{"formula": "H-passivated Si(110) with a single H bonded to every outermost Si atom", "case": "reaction Si-H* + Ge2H6 → Si-GeH2(GeH3)* + H2, 1.25 nm² periodic slab model", "xc": "r2SCAN+rVV10", "length of the new Ge-Si bond in the product [Å]": 2.40}
{"formula": "Si0.5Ge0.5(100)-2×1 surface with one hydrogen atom bonded to each end of every dimer", "case": "reaction Ge-H* + Si3H8 → Ge-SiH3* + SiH3(SiH3), 1.22 nm² periodic slab model", "xc": "r2SCAN+rVV10", "remark": "one random arrangement of the alloy", "length of the new Ge-Si bond in the product [Å]": 2.37}